Calculated properties

We ran r2SCAN meta-GGA on orthorhombic Ca3Sc4Bi4 (space group Immm) and found that its modulus of rigidity (G) is 25 GPa and its Young's modulus (Y) is 65 GPa.

We ran r2SCAN meta-GGA on Li2AcAlS4 (space group I-42m) and found that its modulus of rigidity (G) is 31 GPa and its Young's modulus (Y) is 80 GPa.

We ran r2SCAN meta-GGA on monoclinic Na2W2O7 (sodium ditungstate) (space group P2_1) and found that its modulus of rigidity (G) is 46 GPa and its Young's modulus (Y) is 112 GPa.

When rhombohedral Li2BaTb3ScTe6 (space group R3m) is calculated with r2SCAN meta-GGA, the modulus of rigidity (G) is 23 GPa and the Young's modulus (Y) is 59 GPa.

When monoclinic TiTa2Nb3Sn2 (space group C2) is calculated with r2SCAN meta-GGA, the modulus of rigidity (G) is 32 GPa and the Young's modulus (Y) is 91 GPa.

When rhombohedral CsTaW6SbO24(NO2) (space group R3) is calculated with r²SCAN+U, the modulus of rigidity (G) is 63 GPa and the Young's modulus (Y) is 160 GPa.

We ran r2SCAN meta-GGA on Ta2W3Si10 (space group C2/m) and found that its modulus of rigidity (G) is 172 GPa and its Young's modulus (Y) is 408 GPa.

When V2BeC2 (space group P63/mmc) is calculated with r2SCAN meta-GGA, the modulus of rigidity (G) is 162 GPa and the Young's modulus (Y) is 398 GPa.

When orthorhombic CoNi7B8 (space group Cmm2) is calculated with r2SCAN meta-GGA, the modulus of rigidity (G) is 129 GPa and the Young's modulus (Y) is 335 GPa.

When hexagonal Au3Cr7O12 (space group P6_3/mcm) is calculated with r²SCAN+U, the modulus of rigidity (G) is 72 GPa and the Young's modulus (Y) is 190 GPa.

When monoclinic Cu2Ga4Te7 (space group C2) is calculated with r²SCAN+rVV10, the modulus of rigidity (G) is 25 GPa and the Young's modulus (Y) is 63 GPa.

We ran r2SCAN meta-GGA on marcasite-type ruthenium diantimonide (space group Pnnm) and found that its modulus of rigidity (G) is 88 GPa and its Young's modulus (Y) is 215 GPa.

When cubic Ni12Cu8Al3B6 (space group Fm-3m) is calculated with r2SCAN meta-GGA, the modulus of rigidity (G) is 74 GPa and the Young's modulus (Y) is 198 GPa.

When LiMn10As4Te4 (space group P-42m) is calculated with r2SCAN meta-GGA, the modulus of rigidity (G) is 14 GPa and the Young's modulus (Y) is 35 GPa.

We ran r²SCAN+U on Cu2MgO4 (space group I41/amd) and found that its modulus of rigidity (G) is 28 GPa and its Young's modulus (Y) is 77 GPa.

We ran r2SCAN meta-GGA on monoclinic AlSnF5 (space group P2_1) and found that its modulus of rigidity (G) is 24 GPa and its Young's modulus (Y) is 60 GPa.